r²SCAN gives monoclinic cobalt diarsenide (at 600 K) a lattice thermal conductivity along the a axis of 12 W/(m K), a κ_ph ∥ b of 14 W/(m K) and a lattice part of the thermal conductivity along c of 14 W/(m K). HSE06+SOC predicts that YScN₂ (yttrium scandium nitride) (R3̄m) has an undoped thermopower S at 600 K with relaxation time inversely proportional to the DOS of -434 μV/K and an undoped thermopower S at 900 K with relaxation time inversely proportional to the DOS of -346 μV/K. r²SCAN+U predicts that CaMnSbO6 (P-31c) (at 300 K) (remark: metallic, and in good metals electrons carry most of the heat; the lattice part leaves out scattering by electrons, so may be too high) has a phonon thermal conductivity in the a direction inside one 100 nm grain of 4.4 W/(m K), a lattice thermal conductivity along the b axis within a single 100 nm grain of 4.4 W/(m K) and an intragranular κ_lat along the c axis (grain size 100 nm) of 1.9 W/(m K). r²SCAN predicts that BaMgH₄ (barium magnesium hydride) (Cmcm) (remark: has imaginary modes) has a phonon cut-off frequency ν_max of 1488 cm⁻¹ and a frequency of the highest longitudinal optical (LO) mode at the Γ point of 1488 cm⁻¹. r²SCAN+U gives CrTiWO₆ (chromium titanium tungsten oxide) (P4₂nm) a net spin moment of 0.44 μB per atom. r²SCAN+U+rVV10 gives Fe₃(PO₄)₂·8H₂O (C2/m) an RMS atomic displacement (P, a axis, 298 K) of 0.077 Å, a b-axis RMS displacement of P at 298 K of 0.091 Å, a u_rms of P along c at 298 K of 0.074 Å, an RMS atomic displacement (O, a axis, 298 K) of 0.113 Å, a b-axis RMS displacement of O at 298 K of 0.113 Å and a u_rms of O along c at 298 K of 0.104 Å. r²SCAN+SOC predicts that valence-band holes in Ta₂PtSe₇ (tantalum platinum selenide) (C2/m) (remark: The undoped crystal's own electrons and holes change the coefficient by 10 μV/K or more up to 10²⁰ per cm³ at 300 K, up to 10²¹ at 600 K and up to 10²¹ at 900 K, and the second set's often at heavier doping and lower temperature too. Those values, of which some even have their sign reversed, hang on the overlap, and on giving electrons and holes the same relaxation time. r2SCAN can close a real gap. HSE06 gives these bands no gap) has a S at carrier concentration 1e+18 cm⁻³ and T = 900 K of -11 μV/K, a S at carrier concentration 1e+19 cm⁻³ and T = 900 K of -11 μV/K, a S at carrier concentration 1e+20 cm⁻³ and T = 900 K of -7 μV/K and a S at carrier concentration 1e+21 cm⁻³ and T = 900 K of 44 μV/K. r²SCAN gives LiLa(CN₂)₂ (P2₁/m) a F_vib(50 K) of 104 meV/atom, a F_vib(100 K) of 102 meV/atom, a F_vib(200 K) of 94 meV/atom, a F_vib(298 K) of 79 meV/atom, a F_vib(600 K) of 2 meV/atom and a F_vib(1000 K) of -150 meV/atom. r²SCAN predicts that intermetallic Ti₄VRh₃ (I4/mmm) has a room-temperature resistivity of 30.0 micro-ohm cm. r²SCAN+SOC predicts that terbium antimonide (TbSb) (Fm3̄m) (remark: The undoped crystal's own electrons and holes change the coefficient by 10 μV/K or more up to 10²¹ per cm³ at 300 K, up to 10²¹ at 600 K and up to 10²¹ at 900 K, and the second set's often at heavier doping and lower temperature too. Those values, of which some even have their sign reversed, hang on the overlap, and on giving electrons and holes the same relaxation time. r2SCAN can close a real gap. In the DFT code and without spin-orbit coupling, HSE06 gives these bands no gap) has an undoped thermopower S at 300 K with relaxation time inversely proportional to the DOS of -4 μV/K, an undoped thermopower S at 600 K with relaxation time inversely proportional to the DOS of -6 μV/K and an undoped thermopower S at 900 K with relaxation time inversely proportional to the DOS of -8 μV/K. r²SCAN gives Ru2SbAs3 (Pm) (remark: signs depend on the cell's orientation) a r21 of -0.33 pm/V, a r31 of -0.32 pm/V, a r42 of -0.22 pm/V and a r62 of -0.09 pm/V. r²SCAN predicts that La₃Ni₂B₂N₃ (I4/mmm) has an rms atomic displacement of lanthanum per Cartesian direction at 298 K of 0.068 Å, an rms atomic displacement of nickel per Cartesian direction at 298 K of 0.071 Å, an rms atomic displacement of boron per Cartesian direction at 298 K of 0.077 Å and an rms atomic displacement of nitrogen per Cartesian direction at 298 K of 0.085 Å. r²SCAN predicts that Zr₂ON₂ (I4/mmm) (at 600 K) has a wavenumber below which modes carry 50% of the heat in a polycrystal with 100 nm grains of 94 cm⁻¹ and a wavenumber below which modes carry 90% of the heat in a polycrystal with 100 nm grains of 479 cm⁻¹. r²SCAN+U predicts that Ce₃(BO₃)₂Cl₃ (P6₃/m) has a u_rms of Cl along c at 298 K of 0.127 Å and a √⟨u_⊥c²⟩ of Cl at 298 K of 0.107 Å. r²SCAN predicts that TiNb₅C₄ (titanium niobium carbide) (C2/m) has a room-temperature resistivity of 40.0 micro-ohm cm. r²SCAN predicts that ordered Hf₀.₈₇₅Zr₀.₁₂₅O₂ (P1) (remark: signs depend on the cell's orientation) has a piezo constant e11 of -0.50 C/m2, a piezo constant e12 of -1.52 C/m2, a piezo constant e13 of -1.28 C/m2, a piezo constant e14 of 0.01 C/m2, a piezo constant e15 of -0.02 C/m2 and a piezo constant e16 of -0.07 C/m2. r²SCAN+rVV10 predicts that CrSbS4 (C2/m) (at 300 K) has a phonon thermal conductivity (κ_ph) of 19 W/(m K), a lattice thermal conductivity without isotope scattering of 19 W/(m K), a lattice thermal conductivity of a polycrystal with 100 nm grains of 9.4 W/(m K), a lattice heat diffusivity of 11 mm²/s, a volumetric specific heat at constant volume of 1.75 MJ/(m³ K) and a heat-capacity-weighted anharmonic phonon linewidth as a percentage of frequency of 0.75. r²SCAN+SOC gives conduction electrons in Rb₂MgH₄ (rubidium magnesium hydride) (Pnma) a S at carrier concentration 1e+18 cm⁻³ and T = 300 K of -580 μV/K, a S at carrier concentration 1e+19 cm⁻³ and T = 300 K of -383 μV/K, a S at carrier concentration 1e+20 cm⁻³ and T = 300 K of -191 μV/K and a S at carrier concentration 1e+21 cm⁻³ and T = 300 K of -34 μV/K. r²SCAN+rVV10 predicts that Ca₃BiTe (calcium bismuth telluride) (Cmce) (at 300 K) has a median MFP of heat-carrying phonons of 29 nm, a median velocity of the phonons responsible for heat conduction of 2.1 km s⁻¹ and a median phonon scattering time for heat-carrying modes of 13 ps. r²SCAN gives luzonite-type InGa3P4 (P-43m) a maximum thickness-shear electromechanical coupling coefficient k² of 0.2 %, a largest effective e_31 of a substrate-clamped film of 0.11 C/m2 and a maximum thin-film energy harvesting figure of merit of 0.1 GPa. r²SCAN predicts that NaNdO2 (I41/amd) has an rms atomic displacement of sodium per Cartesian direction at 298 K of 0.148 Å, an rms atomic displacement of neodymium per Cartesian direction at 298 K of 0.071 Å and an rms atomic displacement of oxygen per Cartesian direction at 298 K of 0.089 Å. r²SCAN predicts that Ba₄MgSi₂N₆ (Fddd) (at 600 K) has a wavenumber below which modes carry 50% of the heat in a polycrystal with 100 nm grains of 161 cm⁻¹ and a wavenumber below which modes carry 90% of the heat in a polycrystal with 100 nm grains of 371 cm⁻¹. r²SCAN predicts that Li₆Nb₂O₇ (lithium niobium oxide) (P1̄) has an enthalpy of formation of -2.44 eV atom⁻¹. HSE predicts that AgSeO₃ (C2/m) has a high-frequency dielectric constant of 5.08, a RI of 2.25, a linear birefringence of 0.475, an electronic zero-frequency reflectivity R(0) of 0.149 and a high-frequency polarizability α_∞ of 10.7 Å³ per formula unit.